β-brass (CuZn) (Pm-3m) by DFT (r2SCAN) -> density of states within about 0.2 eV of the Fermi energy 0.241 states/eV per atom, average band velocity magnitude at EF 13.35 10⁵ m/s
tetragonal NaBi (110) surface (P4/mmm), 4.9 Å thick by optB88-vdW -> density of states within about 0.2 eV of the Fermi energy 0.350 states/eV per atom
full-Heusler MnRh2Sn by DFT (r2SCAN) -> density of states within about 0.2 eV of the Fermi energy 0.297 states/eV per atom, average band velocity magnitude at EF 6.180 10⁵ m/s, spin polarisation near the Fermi level 57.04 %, highest spin magnetic moment among all atomic sites 3.992 μ_B
orthorhombic titanium monosilicide (010) surface (Cmmm), 6.2 Å thick by DFT (r2SCAN) -> density of states within about 0.2 eV of the Fermi energy 0.700 states/eV per atom
RuNi3N (C2/m), (010) surface, 5.9 Å film by r2SCAN+rVV10 -> density of states within about 0.2 eV of the Fermi energy 1.172 states/eV per atom
Ta2NbAl9 (C2/m), (100) surface, 20.4 Å film by DFT (PBE) -> density of states within about 0.2 eV of the Fermi energy 0.325 states/eV per atom
hexagonal InC (0001) surface (P6_3/mmc), 12.5 Å thick by revPBE+D3(BJ) -> density of states within about 0.2 eV of the Fermi energy 0.349 states/eV per atom
orthorhombic FeCoB2 (010) surface (Pmc2_1), 3.9 Å thick by DFT (PBEsol) -> density of states within about 0.2 eV of the Fermi energy 0.930 states/eV per atom, spin polarisation near the Fermi level -79.76 %, highest spin magnetic moment among all atomic sites 2.311 μ_B